First-principles data

[rev-vdW-DF2] CH3CH(CH3)CHC(CH3)CH3 adsorbed on Ru(0001): minimum bond length from adsorbed-species carbon to surface ruthenium = 2.20 Å, minimum bond length from adsorbed-species hydrogen to surface ruthenium = 1.91 Å, max. C-C bond length (adsorbate) = 1.54 Å, maximum C-H bond length within the adsorbate = 1.16 Å
[rev-vdW-DF2] acetic acid molecule adsorbed on the bare (110) surface of RuAl, associative (non-dissociative) adsorption at 1.00 nm⁻²: min. d(C–Ru), adsorbate C to surface Ru = 2.10 Å